DFT results

HISS run on N_O near the a-Al2O3/a-In3GaZn2O8 interface, 6.9 Å from interface 1 in a-In3GaZn2O8, coordinated by 1 Ga, 1 In and 2 Zn (remark: one site in one model; a metastable level in HSE06; the same calculation in HSE06 missed its lab check) finished: transition level above valence band of amorphous In3GaZn2O8 (0/-1) = 1.60 eV
HISS run on interstitial In near the interface of amorphous HfO2 on amorphous In3GaZn2O8, 0.7 Å into the amorphous In3GaZn2O8 from interface 1, bonded to 5 O at charge +3, bonded to 1 Hf + 3 O + 1 Zn at charge +1 (remark: one site in one model; a metastable level in HSE06; the glass itself may hold the carrier; the same calculation in HSE06 missed its lab check) finished: transition level above valence band of amorphous In3GaZn2O8 (+2/+1) = 2.35 eV